Calculated properties

[r²SCAN] A15 Nb3Al (Pm-3n), under biaxial strain of -0.5% in the (110) plane: average volume per atom = 17.4 A^3/atom
[PBE] lead strontium zirconium oxide PbSrZr2O6 (Pmm2) (remark: doubtful): formation energy per atom = -2.86 eV per atom
[PET-OMAD-S (machine-learned potential)] TaC (P63mc) (remark: without LO-TO splitting): top zone-centre optical mode = 682 cm-1
[PBE+D3(BJ)] HfSiSe (P4/nmm), in the HfSiTe lattice: average distance from each atom to its closest neighbor = 2.731 angstrom, average nearest-neighbor distance at the 4-coordinate Se site = 2.810 angstrom
[HSE06@PBE] 4H-SiC, under biaxial strain of +3% in the (0001) plane: calculated band-gap energy = 2.94 eV [experiment: unstrained SiC (4H, P63mc): band gap 3.23 eV (indirect)]
[PBEsol] PtIrGeSi (Pmn21), +2% uniaxial deformation along [010]: longest Pt bond length in the first coordination shell = 2.986 angstrom, mean transverse normal strain = -0.664 %
[MS2] cubic perovskite BaTiO3, +5.4% [001]/[110] shear strain (remark: doubtful): reciprocal of the direction-averaged inverse hole effective mass = 1.236 m_0
[PBE] wurtzite ZnS (P63mc): lowest Γ-point phonon frequency excluding acoustic modes (imaginary reported as negative) = 67.03 cm-1
[SCAN] tungsten molybdenum nitride W4MoN5 (P-6m2): DOS near EF (about ±0.2 eV) = 0.515 states/eV per atom
[PBEsol] Cu6GaPb intermetallic (Pmm2): a = 4.212 angstrom, unit-cell parameter b = 5.593 angstrom, c lattice constant = 4.611 angstrom, D_calc = 10.06 g cm⁻³, average distance from each atom to its closest neighbor = 2.555 angstrom, minimum distance from Ga to its nearest neighbors = 2.586 angstrom
[r²SCAN] tin silicide SnSi3 (P3m1), +3.6% uniaxial deformation along [1-100]: strain energy Es = 12.45 meV atom⁻¹, stress along the uniaxial loading direction (positive for tension) = 4.679 GPa
[SevenNet-0 (machine-learned potential)] indium gallium aluminum phosphide In2GaAlP4 (P3m1): average volume per atom = 23.5 A^3/atom
[LDA] hafnium titanium oxide Hf2TiO6 (Immm): calculated band-gap energy = 1.60 eV
[PBEsol] Fe2Ga intermetallic (Cmmm): DOS near EF (about ±0.4 eV) = 0.863 states/eV per atom, highest spin magnetic moment among all atomic sites = 1.951 Bohr magnetons
[LDA] cubic K3Sb (Fm-3m), at 2 GPa (remark: without LO-TO splitting): top zone-centre optical mode = 137 cm-1
[HSE06@PBE] GeS, nanosheet: calculated minimum direct energy gap = 2.000 eV
[revPBE+D3(BJ)] GaAlN2 (P3m1), +2.4% biaxial strain in the (0001) plane: reciprocal of the direction-averaged inverse hole effective mass = 0.576 m_0
[PBE] hafnium tungsten tantalum oxide Hf2WTaO8 (Cmmm), (001) biaxial strain, ε∥ = -3%, ε⊥ = 0: DOS near EF (about ±0.4 eV) = 0.493 states/eV per atom
[r2SCAN+rVV10] Al2SSe2 (P3m1), at p = 3 GPa: calculated minimum direct energy gap = 1.694 eV
[r²SCAN] γ-Si3N4 (Fd-3m), under biaxial strain of -0.8% in the (110) plane: CBM effective mass = 0.38 m_0 [experiment: Si3N4 (amorphous): electron mass 0.5 m_e (film, approximate value)]
[LDA] Mn4Ni3Pd intermetallic (Im-3m), under biaxial strain of +1% in the (111) plane: total magnetic moment per atom = 0.00 μB/atom
[rev-vdW-DF2] PbZnNCl (P3m1), under biaxial strain of -3% in the (0001) plane: reciprocal of the direction-averaged inverse hole effective mass = 1.046 m_0, strain energy Es = 13.76 meV atom⁻¹, average in-plane stress (σxx + σyy)/2 (tensile > 0) = -3.123 GPa
[MACE-MPA-0 (machine-learned potential)] La3Ni2B2N3 (I4/mmm), (001) biaxial strain, ε∥ = +2.4%, ε⊥ = 0: strain energy Es = 13.79 meV atom⁻¹, average in-plane stress (σxx + σyy)/2 (tensile > 0) = 6.080 GPa
[PBEsol] α-LiAlO2 (R-3m) (remark: without LO-TO splitting): top zone-centre optical mode = 714 cm-1
[r²SCAN] cadmium zinc telluride CdZnTe2 (P-4m2): calculated minimum direct energy gap = 1.373 eV
[r²SCAN] HfW5N6 (P-6m2): DOS near EF (about ±0.4 eV) = 0.492 states/eV per atom
[SevenNet-0 (machine-learned potential)] Cs2IBr (Fm-3m), under biaxial strain of -1.6% in the (001) plane (remark: without LO-TO splitting): top zone-centre optical mode = 67 cm-1
[GW (G0W0 from PBE)] hexagonal La2O3 (P-3m1), +2% uniaxial deformation along [0001]: calculated minimum direct energy gap = 5.639 eV [experiment: La2O3 (C-form, Ia-3): optical gap 5.6 eV (film, onset of strong absorption, UV absorption edge)]
[PBE] MnFe2Co3 intermetallic (P4/mmm): average volume per atom = 10.9 A^3/atom
[PBE] hafnium molybdenum sulfide HfMoS5 (I4mm), at p = 2 GPa: average volume per atom = 33.6 A^3/atom
[PBE] copper cobalt selenide CuCo2Se4 (Fd-3m), in the CuCo2S4 lattice: average distance from each atom to its closest neighbor = 2.239 angstrom, average nearest-neighbor distance at the 4-coordinate Se site = 2.262 angstrom
[PBE+D3(BJ)] Bi3Te2Se (P3m1), (0001) biaxial strain, ε∥ = -2.4%, ε⊥ = 0 (remark: doubtful: the gap is so narrow that the bands may be inverted): reciprocal of the direction-averaged inverse hole effective mass = 0.131 m_0